DFT results

Task: estimate the r²SCAN result for a Mo_{W} center (next to 1 V and 7 W) in V2W7 (space group P-3m1) (site fraction 1/28).
Answer: electronic density of states near the Fermi level (within about 0.4 eV) 0.414 states/eV per atom

Q: What does TM give for In3Au4Sb3Bi2 (space group Cm)?
A: The electronic density of states near the Fermi level (within about 0.4 eV) is 0.371 states/eV per atom.

Q: What does r²SCAN give for a neutral S-on-Hf antisite in HfZrS3Te (space group P-3m1) (36-atom cell)?
A: The electronic density of states near the Fermi level (within about 0.4 eV) is 0.268 states/eV per atom.

Task: estimate the vdW-DF3-opt1 result for a S_{C} center in tetragonal yttrium dicarbide (space group I4/mmm) (10% S substitution).
Answer: electronic density of states near the Fermi level (within about 0.4 eV) 0.232 states/eV per atom

Task: estimate the PBEsol result for a Mn_{Sn} center (next to 2 Ge and 2 Sn) in Sn2Ge3 (space group C2) (site fraction 1/12).
Answer: electronic density of states near the Fermi level (within about 0.4 eV) 0.184 states/eV per atom, spin polarization near the Fermi level 21.68 %, total spin magnetic moment of the cell 3.26 μ_B and largest atomic spin magnetic moment 3.458 μ_B

Q: What does HSE06 give for a neutral Zr vacancy (next to 6 N) in Zr4NbCN4 (space group R-3m) (30-atom cell)?
A: The electronic density of states near the Fermi level (within about 0.4 eV) is 0.194 states/eV per atom.

Q: What does HISS give for a W_{Zr} center in ZrTa2Si2 (space group P4/mbm) (site fraction 1/6)?
A: The electronic density of states near the Fermi level (within about 0.4 eV) is 0.307 states/eV per atom.

Q: What does PBEsol give for a neutral V_{Cu} center (site 3 of 3) in Mg2Cu5Ga4 (space group Fmmm) (33-atom supercell)?
A: The electronic density of states near the Fermi level (within about 0.4 eV) is 0.287 states/eV per atom.

Task: estimate the HSE06 result for a neutral C_{i} center in HfFeB4 (space group Cmmm) (24-atom supercell).
Answer: electronic density of states near the Fermi level (within about 0.4 eV) 0.240 states/eV per atom

Q: What does PBEsol give for a neutral V_{Nb} center (next to 4 Nb and 4 Ti) in TiNb3 (space group Fm-3m) (32-atom supercell)?
A: The electronic density of states near the Fermi level (within about 0.4 eV) is 1.508 states/eV per atom.

Q: What does TPSS give for AlInB4N2Sb4 (space group Cm) (remark: doubtful: the average over energy may be far from the value at the Fermi level itself, and can even change the other way)?
A: The electronic density of states near the Fermi level (within about 0.4 eV) is 0.115 states/eV per atom.

Q: What does r²SCAN give for HfZr2Fe7Co2 (space group C2)?
A: The electronic density of states near the Fermi level (within about 0.4 eV) is 0.667 states/eV per atom, the spin polarization near the Fermi level is -25.82 %, the largest atomic spin magnetic moment is 2.674 μ_B and the excess enthalpy over a mechanical mixture of R-3m HfZr2Co9 and R-3m HfZr2Fe9 is -47.40 meV/atom.

Q: What does HSE06 give for NpIrSn (space group P-62m)?
A: The electronic density of states near the Fermi level (within about 0.4 eV) is 0.368 states/eV per atom, the spin polarization near the Fermi level is 56.52 % and the largest atomic spin magnetic moment is 3.119 μ_B.

Task: estimate the PBEsol result for Zr3Co3Zn2Hg (space group Amm2).
Answer: electronic density of states near the Fermi level (within about 0.4 eV) 0.820 states/eV per atom, spin polarization near the Fermi level -2.00 %, polycrystalline shear modulus in the Voigt-Reuss-Hill approximation 46.86 GPa, E_Hill 127.2 GPa, Γ-point frequency of the computational cell's topmost phonon branch 244.7 cm^-1 and largest atomic spin magnetic moment 0.327 μ_B

Task: estimate the AM05 result for PtAgCuAl3 (space group Pmm2).
Answer: electronic density of states near the Fermi level (within about 0.4 eV) 0.394 states/eV per atom

Q: What does optB88-vdW give for a Si_{Al} center (site 1 of 2) in RuNiCu2Al4 (space group Amm2) (site fraction 1/16)?
A: The electronic density of states near the Fermi level (within about 0.4 eV) is 0.324 states/eV per atom.

Q: What does vdW-DF2 give for a neutral Zr vacancy (site 2 of 2) in Zr2Ta2WC5 (space group Cm) (30-atom cell)?
A: The electronic density of states near the Fermi level (within about 0.4 eV) is 0.260 states/eV per atom.

Task: estimate the optB86b-vdW result for Ta2WAu (space group Ama2).
Answer: electronic density of states near the Fermi level (within about 0.4 eV) 1.072 states/eV per atom

Task: estimate the PBEsol result for a Cu_{Li} center in LiBa2RuO6 (space group Fm-3m) (site fraction 1/4).
Answer: electronic density of states near the Fermi level (within about 0.4 eV) 0.583 states/eV per atom, spin polarization near the Fermi level 11.31 %, total spin magnetic moment of the cell 2.406 μ_B and largest atomic spin magnetic moment 0.372 μ_B

Task: estimate the LDA result for a neutral Li_{i} center in Hf2ZrNb2S10 (space group P3m1) (45-atom supercell).
Answer: electronic density of states near the Fermi level (within about 0.4 eV) 0.380 states/eV per atom

Q: What does r²SCAN give for Mn4FeGe3 (space group P-31m)?
A: The electronic density of states near the Fermi level (within about 0.4 eV) is 0.413 states/eV per atom, the spin polarization near the Fermi level is -18.89 % and the largest atomic spin magnetic moment is 3.553 μ_B.

Task: estimate the r2SCAN+rVV10 result for a neutral V_{Ni} center in Ta2Pd9Ni (space group P4/mmm) (48-atom supercell).
Answer: electronic density of states near the Fermi level (within about 0.4 eV) 0.331 states/eV per atom, spin polarization near the Fermi level -26.04 % and largest atomic spin magnetic moment 1.299 μ_B

Q: What does r2SCAN+D3(BJ)-ATM give for Ca5NbN4F2 (space group Amm2)?
A: The electronic density of states near the Fermi level (within about 0.4 eV) is 0.197 states/eV per atom.

Task: estimate the BEEF-vdW result for Fe2CoNi (space group P-6m2).
Answer: electronic density of states near the Fermi level (within about 0.4 eV) 1.355 states/eV per atom, spin polarization near the Fermi level -25.47 % and largest atomic spin magnetic moment 2.276 μ_B

Task: estimate the AM05 result for a neutral Zn_{Si} center in IrRhZnSi (space group F-43m) (64-atom supercell).
Answer: electronic density of states near the Fermi level (within about 0.4 eV) 0.406 states/eV per atom

Task: estimate the HSE06 result for TiMoAl4 (space group Imma).
Answer: electronic density of states near the Fermi level (within about 0.4 eV) 0.286 states/eV per atom, spin polarization near the Fermi level -1.67 % and largest atomic spin magnetic moment 0.528 μ_B

Q: What does PBEsol give for a Ti_{Nb} center in NbW5Mo2 (space group I4/mmm) (site fraction 1/4)?
A: The electronic density of states near the Fermi level (within about 0.4 eV) is 0.447 states/eV per atom.

Task: estimate the HISS result for SrCa2In2Ge (space group Cmcm).
Answer: electronic density of states near the Fermi level (within about 0.4 eV) 0.316 states/eV per atom

Task: estimate the LDA result for PtAl4Si (space group R-3m).
Answer: electronic density of states near the Fermi level (within about 0.4 eV) 0.329 states/eV per atom

Task: estimate the SCAN result for Sc5SiS4 (space group I4/m).
Answer: electronic density of states near the Fermi level (within about 0.4 eV) 0.411 states/eV per atom

Q: What does HSE06 give for Ba5Pt2In (space group Fmmm)?
A: The electronic density of states near the Fermi level (within about 0.4 eV) is 0.602 states/eV per atom.

Task: estimate the BLYP result for ZrNiSi (space group P4/nmm).
Answer: electronic density of states near the Fermi level (within about 0.4 eV) 0.682 states/eV per atom